DFT results

Al6P2As3Sb (Pmm2), neutral As vacancy (site 2 of 3), supercell size: 24 atoms / HSE06 hybrid DFT / theoretical E_gap (HOMO-LUMO): 0.000 eV
Nb6Mg3O11 (P-3m1), Mg-site vanadium (4-fold site), 1 out of 6 / TM (remark: doubtful: the moment doesn't fit the electron count, so bands are partly filled on this k-mesh) / theoretical E_gap (HOMO-LUMO): 0.000 eV
PdF4 (I41md), Pd-site Ag, 1 out of 8 / DFT (PBEsol) / theoretical E_gap (HOMO-LUMO): 0.174 eV
K2H2AlOF5 (Cmcm), Pb substituting for Al, 1 in 4 / DD-r²SCANH / theoretical E_gap (HOMO-LUMO): 4.840 eV / total spin moment per cell: 1 μB / highest spin magnetic moment among all atomic sites: 0.425 μB
Zn2SSe (Pm), Sb substituting for S (site 1 of 3), 1 in 6 / r2SCAN meta-GGA / theoretical E_gap (HOMO-LUMO): 0.000 eV
Hg3CdSTe3 (Amm2), S-site As, 1 out of 4 / r²SCAN+SOC / theoretical E_gap (HOMO-LUMO): 0.000 eV
CoGeTe (Pbca), neutral Te-on-Co antisite, 24-atom cell / WC / theoretical E_gap (HOMO-LUMO): 0.000 eV
AlNaSe2 (I-42d), Se-site P, 1 out of 16 / M11 / theoretical E_gap (HOMO-LUMO): 6.248 eV / total spin moment per cell: 1 μB / highest spin magnetic moment among all atomic sites: 0.351 μB
Ge3Si4 (I-4m2), neutral Si vacancy (site 2 of 4), supercell size: 28 atoms / DFT-LDA / theoretical E_gap (HOMO-LUMO): 0.000 eV
Sn3Ca9O2 (P-3m1), Sn-site Ga (site 2 of 2), 1 out of 6 / r²SCAN+rVV10 / theoretical E_gap (HOMO-LUMO): 0.120 eV
RuTlF6 (R-3), Co substituting for Ru, 1 in 4 / RS-DDH / theoretical E_gap (HOMO-LUMO): 2.041 eV / total spin moment per cell: 11 μB / highest spin magnetic moment among all atomic sites: 1.927 μB
LiNbO3-type ULiO3, Li-site Na, 1 out of 8 / HSE06 hybrid DFT / theoretical E_gap (HOMO-LUMO): 3.447 eV / total spin moment per cell: 8 μB / highest spin magnetic moment among all atomic sites: 1.077 μB
MoNa4N2O2 (P-1), O-site F (4-fold site), 1 out of 8 / DFT (PBEsol) / theoretical E_gap (HOMO-LUMO): 0.398 eV
TaRbSBr4 (C2), neutral Br antisite on the S site, supercell size: 28 atoms / r²SCAN0 / theoretical E_gap (HOMO-LUMO): 2.055 eV / total spin moment per cell: 1 μB / highest spin magnetic moment among all atomic sites: 0.529 μB
AuRbCl4 (C2/c), Au-site Pt, 1 out of 6 / r2SCAN meta-GGA / theoretical E_gap (HOMO-LUMO): 0.311 eV
Ga4As3Sb (I-42m), Si substituting for Ga, 1 in 20 / DFT (PBEsol) / theoretical E_gap (HOMO-LUMO): 0.000 eV